Computed values

BN [F-43m], C on B's site next to C on N's site, charge +1, spin 1/2, about Cs symmetry, nucleus: B with 3 N at 1.53 to 1.54 Å and 1 C at 1.72 Å, 1.72 Å from the atom with the most spin by hybrid DFT (HSE06) → ¹¹B quadrupolar coupling constant CQ 0.95 MHz, asymmetry parameter η 0.26, Voronoi atomic spin population ρ 0.099 electrons, spin-up minus spin-down s occupation in the atom's PAW sphere 0.004 electrons, p-projected spin magnetization within the atom's PAW sphere 0.072 electrons